Simulation summary

Task: estimate the LAK on r2SCAN geometries result for a Ga atom (bonded to 5 O; to 4 O without the defect; 3.80 Å from the defect) at an O vacancy (charge +2; the missing O was bonded to 3 Ga; nearest metals Ga at 2.1 Å, Ga at 2.3 Å, Ga at 2.7 Å, Ga at 2.7 Å and Ga at 3.8 Å) in amorphous In-Ga oxide (In:Ga = 1:5) (remark: such values missed their lab check; a learned potential made the glass).
Answer: C_Q(⁷¹Ga) 13.4 MHz